Computed values

crystal, symmetry, case, functional, remark, result
YSc2InN4, R-3m, "ε = -3.6% along [0001], all other strain components zero", DFT-PBEsol, -, directionally averaged hole effective mass (harmonic mean) 0.572 m_e; total energy per atom referenced to zero strain 19.25 meV per atom; longitudinal stress in uniaxial tension (+) or compression (−) -13.81 GPa
TiRuO3, R3c, -, rSCAN, doubtful: it includes the strain energy of another functional's geometry, heat of formation -2.26 eV atom⁻¹
PtNi3Ge4, Pm, -, DFT-PBEsol, -, N(E) within ~0.2 eV of EF 0.330 states/eV per atom
ZrHf2NbN4, Cmmm, "ε = +2.4% along [010], all other strain components zero", MACE-MPA-0 (machine-learned potential), -, total energy per atom referenced to zero strain 9.795 meV per atom; longitudinal stress in uniaxial tension (+) or compression (−) 10.72 GPa